First-principles data

Formula; Symmetry; Case; Theory; Result
orthorhombic TaHf₂TiSi₄; No. 47; +1.5% uniaxial strain along [100]; r2SCAN; volume 16.3 Å³/atom
elpasolite SmNaCs₂Cl₆; -; at 6 GPa; r2SCAN; volume 26.7 Å³/atom
tetragonal CoNiMo₂; No. 123; on the lattice of Mo2RhCo; vdW-DF-cx; total magnetic moment per atom 0.10 Bohr magnetons per atom
monoclinic PdTa₃Si₃; No. 12; -; MACE-MPA-0 (machine-learned potential); volume 15.1 Å³/atom
rhombohedral In₂ZnGeO₆; No. 146; -; r2SCAN; volume 11.2 Å³/atom
hexagonal VMo₃S₈; No. 187; at 4.5 GPa; r²SCAN+rVV10; total magnetic moment per atom 0.07 Bohr magnetons per atom
WGaBr6; F-43m; on the lattice of WGaCl6; r2SCAN; "average distance from each atom to its closest neighbor 2.567 Å; Br-site bond distance averaged over the first neighbor shell 2.447 Å"
Li2GeF6; P321; -; PBEsol; static dielectric constant κ 7.2